When an In atom (bonded to 6 O at 2.10 to 2.23 Å) in a-InGaZnO₄ obtained at a quenching rate of 3 K ps⁻¹ (pristine structure from quench run 5) is calculated with HSE06 on r²SCAN geometries (remark: such values missed their lab check, which had only other elements; a learned potential made the glass), the quadrupole coupling C_Q of ¹¹⁵In is -150 MHz.

We ran r2SCAN on the F(N)–V(Ga) pair in GaN (net magnetization 1 μB (q = +2), 2 μB (q = +1)) (remark: the spin is unsure; may be a broken-symmetry spin state; one charge would lose its carrier to a band; such energies were too low in their lab check) and found that its vertical emission energy if radiative (electron capture at charge +2) is 2.13 eV and its vertical photoionization energy (hole release from charge +2) is 0.24 eV.

When CH₃I(a) → CH₃(a) + I(a) on the Si-terminated (101̄2) face of TaSi₂ is calculated with optB88-vdW//rev-vdW-DF2 (remark: not checked against measurements; the surface itself rearranges), the reaction energy (each species adsorbed separately) is -1.66 eV.

When the gas-phase dissociative electron attachment e⁻ + WO2(OH)(OtBu) → WO(OH)(OtBu) + O⁻ is calculated with B2GP-PLYP-D3(BJ)//ωB97X-D3(BJ) (remark: not checked against measurements), the thermochemical threshold energy at 0 K is 5.75 eV.

We ran HISS + transition-state theory with a kT/h prefactor on O vacancy in the vicinity of the a-InGa₃Zn₂O₈/a-HfO₂ interface (0.7 Å into the amorphous InGa3Zn2O8 from interface 1, total charge 0, reaction: the O vacancy + H2 → 2 H on its cations) (remark: one path at one site in one model; an end point may not be fully relaxed; may include a change elsewhere in the stack; the products have a lower arrangement; not checked against measurements) and found that its log10 of the zero-point-corrected reverse rate per second (at 125 °C) is 7.5 and its log10 of the zero-point-corrected reverse rate per second (at 400 °C) is 9.9.

When cyclo[C(CH₂CH₃)(SiH)CHCHCHCH]* → cyclo[C(CH₂CH₃)(Si)CHCHCHCH]* + H* on Ni-terminated δ-Ni₂Si(100) (axes b < a < c) is calculated with optB88-vdW//rev-vdW-DF2 (remark: the same calculation in rev-vdW-DF2 missed its lab check), the activation barrier from the adsorbed reactant is 0.03 eV.

When the reaction Br* + H* → HBr(g) (recombinative desorption) at two bonded surface atoms (Si-Br and C-H) on otherwise H-covered 4H-SiC(11-20) (1.07 nm² cell) is calculated with rev-vdW-DF2//r²SCAN+rVV10 (remark: not checked against measurements), the reaction energy (to the separated products) is 3.78 eV, the reaction energy (to the adsorbed products, before desorption) is 3.45 eV and the desorption energy of the gaseous product is 0.33 eV.

We ran rev-vdW-DF2//r²SCAN+rVV10 on the reaction Hf* + 4 F* + 2 Zn(C2H5)2(g) → Hf vacancy + HfF2(C2H5)2(g) + 2 ZnF(C2H5)(g) at a top Hf atom (originally bonded to 6 F) on HfF₄(100) facet (simulation cell with a 1.52 nm² cross-section parallel to the surface) (remark: r2SCAN+rVV10 missed its lab check on which materials etch) and found that its overall reaction energy per atom removed is 4.87 eV.

When Cs interstitial in hydrogenated amorphous silicon carbonitride (a-SiCN:H, 39 at.% H) (EF at midgap) is calculated with r2SCAN (remark: not checked against measurements; the glass is a bond-switching model), the most stable charge state is 1 e.

We ran HISS on Ni on Hf's site in monoclinic HfO2 (P21/c) (net spin 1 μB at charge +1 and 2 μB at charge 0) (remark: the same atoms are lower as another defect; the spin is unsure; such values missed their lab check) and found that its emission width at 0 K (electron capture at charge +1) is 0.63 eV.

When the reaction [C3H8N]* + HfCp(NMe2)3 → NMe2* + [C3H8N]Hf(C5H5)(NMe2)2* (HfCp(NMe2)3 = (cyclopentadienyl)tris(dimethylamido)hafnium) at a full inhibitor layer of trimethylamine (bound by NMe3 → C3H8N* + ½ H2; 3.4 per nm²), less one molecule per cell, on bare W(110) surface (cell footprint 1.48 nm²) is calculated with r²SCAN+rVV10, the Bader charge of the reacting W atom at the transition state is 0.39 e and the Bader charge of the reacting Hf atom at the transition state is 2.32 e.

We ran scalar-relativistic MP2 on an isolated neutral W–Pb atom pair (zero of energy at infinitely separated atoms, lowest electronic state obtained) (remark: not checked against measurements) and found that its interaction energy (0.9 Å apart) is 558.0 eV, its interaction energy (1 Å apart) is 347.5 eV and its interaction energy (1.1 Å apart) is 222.6 eV.